DFT results

InGaZnO4 in the amorphous state, O atom (bonded to 1 In, 2 Ga and 1 Zn; 2.85 Å from the defect) at interstitial H (charge -1; as H on metal; nearest metals Zn at 1.6 Å, Zn at 1.7 Å, Ga at 2.5 Å, Ga at 2.8 Å and In at 3.5 Å)
functional: DFT (r2SCAN)
remark: such values missed their lab check; a learned potential made the glass; usually not the lowest form at this charge; includes a lasting rearrangement of the glass
NQCC C_Q for ¹⁷O: -3.04 MHz
EFG asymmetry parameter η: 0.57